Calculated properties

Task: estimate the HSE06-D3//r2SCAN+rVV10 result for HfI$_4$ on α-quartz SiO$_2$(0001) with 9.7 geminal silanols per nm² (undissociated, 0.70 molecules/nm²) (remark: the same calculation in r2SCAN+rVV10 missed its lab check).
Answer: adsorption energy E$_{ads}$ (negative = exothermic) -1.10 eV

Q: What does rev-vdW-DF2//r2SCAN+rVV10 give for Cl$_2$ adsorbed at the fluorinated ($\bar{1}$11) face of monoclinic HfO$_2$, 18.3 F per square nanometre (undissociated, 0.76 molecules/nm²) (remark: not checked against measurements; the surface is metastable, as it has a lower form)?
A: The adsorption energy E$_{ads}$ (negative = exothermic) is -0.27 eV.

Task: estimate the rev-vdW-DF2 result for Ni(111) with adsorbed HCl (remark: this method missed its lab check).
Answer: E$_{ads}$ (negative if bound) -0.23 eV

Task: estimate the rev-vdW-DF2//r2SCAN+rVV10 result for RuCpEt(CO)2 adsorbed on amorphous Si3N4 with 4.3 NH2 and 4.3 NH per nm² (undissociated, 0.86 molecules/nm²) (remark: not checked against measurements; one small patch, and a learned potential made the glass; the surface is metastable, as it has a lower form; at best metastable, as a reacted form is lower in r2SCAN+rVV10).
Answer: adsorption energy E$_{ads}$ (negative = exothermic) -0.71 eV

Task: estimate the r2SCAN+rVV10//rev-vdW-DF2 result for N$_2$H$_4$ adsorbed on NH-precovered Ru(0001) with 5.9 NH per nm² (supercell area of 1.02 nm²) (remark: the same calculation in rev-vdW-DF2 missed its lab check on clean surfaces).
Answer: E$_{ads}$ (negative if bound) -1.39 eV and shift in adsorption energy vs. the clean surface (positive if weaker) 0.52 eV

Task: estimate the vdW-DF2 result for AlHMe2 adsorbed on bare TiN(100) (coverage 0.86 per nm², intact) (remark: the same calculation in r2SCAN+rVV10 missed its lab check; counts from the monomer, though the vapour can be largely dimers).
Answer: adsorption energy E$_{ads}$ (negative = exothermic) -1.82 eV

Q: What does CCSD(T)-corrected RPA+rSE//r2SCAN+rVV10 give for MeNH2 adsorbed on Si(111), with one H on each top Si atom (undissociated, 0.87 molecules/nm²) (remark: not checked against measurements)?
A: The adsorption energy E$_{ads}$ (negative = exothermic) is -0.21 eV.

Task: estimate the rev-vdW-DF2//r2SCAN+rVV10 result for HCl/freestanding 1L-MoS$_2$ with V_S in the top S plane at a concentration of 1 per 16 sites of that plane (undissociated, 0.72 molecules/nm²) (remark: not checked against measurements).
Answer: adsorption energy E$_{ads}$ (negative = exothermic) -0.23 eV

Task: estimate the HSE06-D3//r2SCAN+rVV10 result for TaCl$_5$/a-Al$_2$O$_3$ with 7.2 surface OH groups per nm² (undissociated, 0.90 molecules/nm²) (remark: not checked against measurements; one small patch, and a learned potential made the glass; the surface is metastable, as it has a lower form; a bond of the surface opens).
Answer: adsorption energy E$_{ads}$ (negative = exothermic) -2.30 eV

Task: estimate the r2SCAN+rVV10 result for HNMe2 adsorbed on Ge(100)-(2×1), with one OH and one H on each dimer, and every OH on the same side of the row (undissociated, 0.78 molecules/nm²) (remark: not checked against measurements).
Answer: adsorption energy E$_{ads}$ (negative = exothermic) -0.82 eV

Q: What does r2SCAN+rVV10 give for CHF3 adsorbed on bare Cu2O(111) (coverage 0.81 per nm², intact) (remark: not checked against measurements; the surface is metastable, as it has a lower form)?
A: The adsorption energy E$_{ads}$ (negative = exothermic) is -0.38 eV.

Task: estimate the RPBE result for HBr on W(110) bearing a (2×1) half layer of O at threefold sites (undissociated, 0.88 molecules/nm²) (remark: not checked against measurements; at best metastable, as a reacted form is lower in r2SCAN+rVV10).
Answer: adsorption energy E$_{ads}$ (negative = exothermic) -0.05 eV

Task: estimate the HSE06-D3//r2SCAN+rVV10 result for RuO4 adsorbed on diamond(100)-(2×1), with one H on each dimer atom (coverage 0.99 per nm², intact) (remark: not checked against measurements; the gap nearly closes, so it's sensitive to the cell and method).
Answer: adsorption energy E$_{ads}$ (negative = exothermic) -0.35 eV

Task: estimate the RPBE//rev-vdW-DF2 result for surface-bound SiBrI$_3$ on silicon-terminated tetragonal MoSi$_2$(112) (remark: the same calculation in rev-vdW-DF2 missed its lab check).
Answer: E$_{ads}$ (negative if bound) 0.28 eV and formation energy ΔE$_f$ with respect to gaseous HBr, SiH$_4$, HI and H$_2$ -2.11 eV

Task: estimate the r2SCAN+rVV10 result for TiCl$_4$ on θ = 0.25 ML O (fcc hollows, 2×2) on Ir(111) (undissociated, 0.98 molecules/nm²) (remark: not checked against measurements).
Answer: adsorption energy E$_{ads}$ (negative = exothermic) -2.24 eV

Task: estimate the rev-vdW-DF2//r2SCAN+rVV10 result for tBuCOOH adsorbed on hydroxylated anatase TiO2(001), with 4.7 terminal OH per nm² (undissociated, 0.78 molecules/nm²) (remark: not checked against measurements; the real surface's reconstruction is left out).
Answer: adsorption energy E$_{ads}$ (negative = exothermic) -0.94 eV

Q: What does HSE06-D3//r2SCAN+rVV10 give for TaCl$_5$ on the bare InP(110) surface (undissociated, 0.68 molecules/nm²) (remark: the same calculation in r2SCAN+rVV10 missed its lab check)?
A: The adsorption energy E$_{ads}$ (negative = exothermic) is -2.12 eV.

Q: What does r2SCAN+rVV10 give for tBuNH2 adsorbed on hydroxylated monoclinic ZrO2(-111), with 4.5 bridging OH per nm² (coverage 0.75 per nm², intact) (remark: not checked against measurements)?
A: The adsorption energy E$_{ads}$ (negative = exothermic) is -1.44 eV.

Q: What does RPA@PBEsol//r2SCAN+rVV10 give for HfCl$_4$ on the bare GaAs(110) surface (undissociated, 0.74 molecules/nm²) (remark: not checked against measurements)?
A: The adsorption energy E$_{ads}$ (negative = exothermic) is -1.06 eV.

Q: What does optB88-vdW//rev-vdW-DF2 give for Ti(CH3)2Cp2 adsorbed on Si-terminated C54-TiSi2(111) precovered with 8.8 Si per nm² (supercell area of 1.82 nm²) (remark: the same calculation in rev-vdW-DF2 missed its lab check on clean surfaces; a pose with a barely broken bond is lower; an adsorbed state may be short-lived; the search may have missed a lower arrangement of the layer)?
A: The E$_{ads}$ (negative if bound) is -0.83 eV and the shift in adsorption energy vs. the clean surface (positive if weaker) is -0.03 eV.

Q: What does rev-vdW-DF2 give for adsorbed MoO$_2$I on Mo(110) with preadsorbed O at 10.7 atoms/nm² (supercell area of 1.12 nm²) (remark: this method missed its lab check on clean surfaces; the layer rearranges into a higher form than its reference, and a lower one may exist; the layer has a lower arrangement that the search missed)?
A: The E$_{ads}$ (negative if bound) is -4.22 eV.

Q: What does RPBE//rev-vdW-DF2 give for MoI$_4$ on the Si-terminated (110) surface of Mo$_3$Si (remark: the same calculation in rev-vdW-DF2 missed its lab check)?
A: The E$_{ads}$ (negative if bound) is -2.04 eV and the formation energy relative to Mo(s), HI(g) and H$_2$(g) is -3.17 eV.

Task: estimate the optB88-vdW//rev-vdW-DF2 result for SiCl$_3$OC(CH$_3$)(CHC(CH$_3$)(O)) on NiSi$_2$(111), Si termination (remark: the same calculation in rev-vdW-DF2 missed its lab check; a lower, chelated state may have been missed).
Answer: E$_{ads}$ (negative if bound) -1.83 eV and E$_f$ vs. CH$_4$(g), H$_2$O(g), SiH$_4$(g), HCl(g) and H$_2$(g) 0.45 eV

Task: estimate the rev-vdW-DF2//r2SCAN+rVV10 result for SiH2(NEt2)2 adsorbed on bare Si0.5Ge0.5(100), with buckled dimers (p(2×2)) (undissociated, 0.41 molecules/nm²) (remark: the same calculation in r2SCAN+rVV10 missed its lab check; one random arrangement of the alloy).
Answer: adsorption energy E$_{ads}$ (negative = exothermic) -1.52 eV